Calculated properties

| crystal | space group | method | result |
|---|---|---|---|
| Ca4Bi2O | I4/mmm | r2SCAN+rVV10 | electrons per atom (filled shells, Bi 6s) 1.8; band centre from the valence band top (filled shells, Bi 6s) -10.14 eV; electrons per atom (filled shells, Bi 6p) 5.0; band centre from the valence band top (filled shells, Bi 6p) -1.55 eV; electrons per atom (filled shells, O 2p) 5.4; band centre from the valence band top (filled shells, O 2p) -3.99 eV |
| D03 Fe3Co | Fm-3m | r²SCAN | absorption of a small sphere in water (400 to 700 nm) 15 μm²/μm³; absorption of a small sphere in water (700 to 1350 nm) 5.5 μm²/μm³ |